Computed values

1. amorphous InGaZnO4, Zn atom (bonded to 4 O at 1.93 to 2.10 Å), defect-free, quenched sample 4: r2SCAN (remark: such values missed their lab check; a learned potential made the glass) ⁶⁷Zn NQCC (C_Q) -17.6 MHz, EFG asymmetry parameter η 0.14
2. amorphous GaZnO_x (Ga/Zn = 2/1), Zn atom (bonded to 4 O; 2.81 Å from the defect) at interstitial H (charge +1; as a hydroxyl; nearest metals Ga at 2.4 Å, Ga at 2.5 Å, Zn at 2.8 Å, Zn at 2.9 Å and Zn at 3.3 Å): HSE06 on r2SCAN geometries (remark: such values missed their lab check; a learned potential made the glass; includes a lasting rearrangement of the glass) ⁶⁷Zn NQCC (C_Q) -41.0 MHz
3. amorphous InZnO_x (In/Zn = 1/3), Zn atom (bonded to 4 O; 3.03 Å from the defect) at an O vacancy holding one H (charge +1; as H on metal; the missing O was bonded to 2 In and 2 Zn; nearest metals Zn at 1.8 Å, Zn at 2.3 Å, In at 2.5 Å, In at 2.6 Å and Zn at 2.8 Å): LAK on r2SCAN geometries (remark: such values missed their lab check; a learned potential made the glass) ⁶⁷Zn NQCC (C_Q) 21.4 MHz